Ga5Co2La in Immm, (010) surface plane, 13.7 Å slab by HSE03 (remark: doubtful: it includes the strain energy of another functional's geometry) -> surface energy 1.32 J/m2
ordered Cu2SiTe0.5Se2.5 in P1 by PET-OMAD-S (machine-learned potential) -> formation energy -0.22 eV/atom
VNbIn2O8 in I-4 by HSE06 (remark: doubtful: the cell and its end members may not have kept one structure) -> energy of mixing from InVO4 and InNbO4 in the I41/a structure -2.177 meV/atom
ScY2N3 in P-3m1, (11-20) surface plane, 5.0 Å slab by r²SCAN+SOC -> calculated band gap 0.23 eV
Sr3BaSb2O in I4mm by LDA -> hole mass (harmonic mean over directions) 0.193 m_e, shear modulus (Hill average) 27.22 GPa, Young's modulus (Hill average) 67.94 GPa, elastic constant C11 92.84 GPa, elastic constant C12 27.08 GPa, elastic constant C13 25.79 GPa
La2Rh3GaSi4 in P-4m2, neutral Rh vacancy (4-fold site), 30-atom cell by r2SCAN -> mean outward shift of the defect site's first shell of neighbours 0.196 Å, largest shift of a host atom 0.246 Å
MoWRh6Al4 in I4/mmm by r2SCAN -> transverse speed of sound in a polycrystal 3.707 km/s, elastic Debye temperature 513.4 K
Gd2CCl in R-3m, (11-20) surface plane, 5.5 Å slab by r2SCAN -> net magnetic moment 3.75 μB/atom